r2SCAN gives α-Fe6Ga5 a magnetic moment of 1.35 Bohr magnetons per atom.